Simulation summary

a-Al2O3 (7.2 OH/nm²), reaction [C5H5N]* + Mo(CO)6 → [C5H5N]Mo(CO)5* + CO at a full inhibitor layer of pyridine (bound by pyridine → pyridine*; 0.9 per nm²), 1.11 nm² supercell / ωB97M-V//r2SCAN+rVV10 (remark: not checked against measurements; a product has no bond to the surface, and might desorb; one patch of a glass that a learned potential made; other bonds change too; the slab has a lower form) / reaction energy (from the separated reactants to the adsorbed products) 0.39 eV / reaction energy (from the separated reactants to the separated products) 0.68 eV